Calculated properties

With PBE0-D3(BJ)//ωB97X-D3(BJ), we obtain for e + GeCl(NH₂)₂ → Cl + Ge(NH₂)₂+ + 2e (dissociative ionization, gas phase) (remark: not checked against measurements) a thermodynamic threshold (T = 0 K) of 10.68 eV.

With r²SCAN, we obtain for a single interstitial Ru atom in a-MgSiO₃ (charge -1, mean over cells' lowest sites) (remark: this method missed its lab check; a learned potential made the glass) a nearest-neighbor distance of Ru of 1.93 Å.